{"formula": "NiAl", "sg": "No. 221", "case": "Pd dissolved, rich limits set by the pure elements or spontaneous vacancies, ignoring other compounds", "xc": "RPBE on r²SCAN geometries", "remark": "the same calculation in r2SCAN missed its lab check; this route is in doubt", "equilibrium activation energy of diffusion by Ni vacancies, from its most stable site (Ni-rich) [eV]": 3.61, "equilibrium activation energy of diffusion by Al vacancies, from its most stable site (Ni-rich) [eV]": 2.53, "equilibrium activation energy of diffusion by Ni vacancies, from its most stable site (Al-rich) [eV]": 2.34, "equilibrium activation energy of diffusion by Al vacancies, from its most stable site (Al-rich) [eV]": 5.43}